{"compound": "NaSc2S3", "space_group": "P-3m1", "method": "r²SCAN+rVV10, for the best-conducting or the mean polarisation", "photon energy at which transitions between bands give an ε2 of 1 for the best-conducting or the mean polarisation [eV]": 1.06, "energy of the lowest plasmon for the best-conducting or the mean polarisation [eV]": 1.70}
{"compound": "Si₅As₂(101) slab", "space_group": "C2/m, monoclinic", "method": "DFT-r2SCAN", "surface energy [J/m2]": 0.90}
{"compound": "MgSnN₂", "space_group": "Pbam, orthorhombic", "system": "wavelength: 470, thickness: 500, diameter: 20, bias: 1.2, gap: HSE06, bands: semilocal", "method": "a photodiode's simulation (drift-diffusion, with HSE06's gap and AMSET on r²SCAN's bands)", "photodiode bandwidth [GHz]": 45.55, "quantum efficiency at 470 nm [%]": 96, "bandwidth-efficiency product [GHz]": 43.53, "saturation current density [A/cm²]": 9702.5}
{"compound": "CuNbMoO₆", "space_group": "Cm, monoclinic", "method": "DFT-HSE06", "theoretical least direct gap [eV]": 1.24}
{"compound": "CuPd₄O₅", "space_group": "Ama2, orthorhombic", "method": "r²SCAN+U", "shear modulus [GPa]": 40, "Young's modulus [GPa]": 111}
{"compound": "KTaSb₂O₆", "space_group": "Pa-3, cubic", "system": "gap: HSE06, wavelength: 193, period: 100, width: 30, height: 150", "method": "r²SCAN+U with the gap of HSE06, with independent particles", "film's refractive index n at 193 nm": 2.09, "film's extinction coefficient k at 193 nm": 1.19}
{"compound": "Mo₂B", "space_group": "Fddd, orthorhombic", "measured": "Mo2B (I4/mcm): formation enthalpy = -25.5 kcal/mol (298 K)", "method": "DFT-r2SCAN", "formation energy [eV/atom]": -0.32}
{"compound": "SrPbCu4O4", "space_group": "P-1", "method": "r²SCAN+U", "formation energy [eV/atom]": -1.22}
{"compound": "ScHfN₂", "space_group": "I4₁/amd, tetragonal", "method": "Ziman's formula (on r²SCAN's electron-phonon coupling, with PBEsol's spin-orbit correction)", "rise of the phonon-limited resistivity with temperature at 300 K in r2SCAN, with any correction for spin-orbit coupling [% per K]": 0.476}
{"compound": "Pd4Ag3Cd", "space_group": "I4/mmm", "system": "(112) surface", "method": "DFT-PBEsol", "work function [eV]": 4.72}
{"compound": "CoRu₃Sb₉Te₃", "space_group": "R3, rhombohedral", "method": "DFT-r2SCAN", "theoretical least direct gap [eV]": 0.32}
{"compound": "RuB₃", "space_group": "P-6m2, hexagonal", "method": "DFT-r2SCAN", "density [g/cm³]": 6.74, "energy above competing phases [meV/atom]": 72, "cohesive energy [eV/atom]": 6.38, "states at Fermi level [per eV per atom]": 0.56}